{"compound": "Sn(NMe2)4 adsorbed on bare Ru(0001)", "system": "adsorbed as the whole molecule, 0.99 per square nanometre", "method": "r2SCAN+rVV10", "remark": "partly dissociated, with a bond stretched by over 18%; at best metastable, as a reacted form is lower in r2SCAN+rVV10", "net atoms-in-molecules (Bader) charge on the adsorbate [e]": -0.38, "work function shift upon adsorption [eV]": -1.16}